1. monoclinic S$_3$Se$_5$TaW$_3$ in Pm, neutral selenium-on-sulfur antisite defect (site 1 of 3), vs. pure elements, 24 atoms/cell: r2SCAN+rVV10 defect formation enthalpy ΔH$_f$ 0.56 eV
2. shandite-type Pb$_2$Pd$_3$Se$_2$, neutral selenium-site vacancy, vs. pure elements, 28 atoms/cell: HSE06 hybrid DFT (remark: doubtful: it includes the strain energy of another functional's geometry) defect formation enthalpy ΔH$_f$ 2.33 eV
3. Co2AuAgSn4 in P2/m, neutral Ag vacancy, 32-atom cell, from the pure elements: HSE06 hybrid DFT (remark: doubtful: it includes the strain energy of another functional's geometry) defect formation enthalpy ΔH$_f$ 1.03 eV
4. TaNbW6 in Cmmm, neutral W vacancy (site 1 of 3), 32-atom cell, from the pure elements: r2SCAN meta-GGA defect formation enthalpy ΔH$_f$ 3.77 eV
5. trigonal Hg$_3$S$_6$Se$_2$Zn$_5$ in P3m1, neutral selenium-site vacancy (site 1 of 2), vs. pure elements, 48 atoms/cell: DFT-LDA (remark: doubtful: it includes the strain energy of another functional's geometry) defect formation enthalpy ΔH$_f$ 1.04 eV
6. cubic AuGaZr$_6$ in Pm$\bar{3}$, neutral helium in an interstitial position, vs. pure elements, 32 atoms/cell: DFT (PBEsol) defect formation enthalpy ΔH$_f$ 2.41 eV
7. tetragonal CaLa$_2$NSb in P4/mmm, neutral nitrogen-site vacancy, vs. pure elements, 40 atoms/cell: r2SCAN meta-GGA defect formation enthalpy ΔH$_f$ 3.90 eV
8. tetragonal CrCu$_4$Se$_4$ in I$\bar{4}$2m, neutral copper-on-selenium antisite defect, vs. pure elements, 36 atoms/cell: DFT (PBEsol) defect formation enthalpy ΔH$_f$ 3.12 eV
9. Ba7Al10 in R-3m, neutral Ba vacancy (13-fold site), 34-atom cell, Ba-rich: PET-OMAD-S (machine-learned potential) defect formation enthalpy ΔH$_f$ 1.63 eV
10. monoclinic Al$_2$In$_3$NP$_4$ in Cm, neutral interstitial indium, vs. pure elements, 30 atoms/cell: r2SCAN+D3(BJ) (remark: doubtful: it includes the strain energy of another functional's geometry) defect formation enthalpy ΔH$_f$ 3.29 eV
11. monoclinic AlGa$_3$In$_4$Sb$_8$ in Cm, neutral indium-on-gallium antisite defect (site 3 of 3), vs. pure elements, 32 atoms/cell: rMS-RPBEl (remark: doubtful: it includes the strain energy of another functional's geometry) defect formation enthalpy ΔH$_f$ 0.08 eV
12. M-carbon (C) in C2/m, neutral vacancy (site 4 of 4), vs. pure elements, 32 atoms/cell: MACE-MPA-0 (machine-learned potential) defect formation enthalpy ΔH$_f$ 4.62 eV
13. Cs2InF5 in P4/mmm, neutral F vacancy (5-fold site), 32-atom cell, from the pure elements: r2SCAN meta-GGA defect formation enthalpy ΔH$_f$ 5.23 eV
14. trigonal F$_6$Li$_2$W in P$\bar{3}$1m, neutral oxygen in an interstitial position, vs. pure elements, 27 atoms/cell: r2SCAN meta-GGA defect formation enthalpy ΔH$_f$ -3.65 eV
15. rhombohedral Co$_3$RhSb$_{12}$ in R$\bar{3}$, neutral cobalt-on-antimony antisite defect (next to 2 Co), vs. pure elements, 32 atoms/cell: MACE-MPA-0 (machine-learned potential) defect formation enthalpy ΔH$_f$ 2.89 eV
16. tetragonal Ba$_4$PSn in P4/mmm, neutral tin-site vacancy, vs. pure elements, 24 atoms/cell: HSE06 hybrid DFT (remark: doubtful: it includes the strain energy of another functional's geometry) defect formation enthalpy ΔH$_f$ 2.77 eV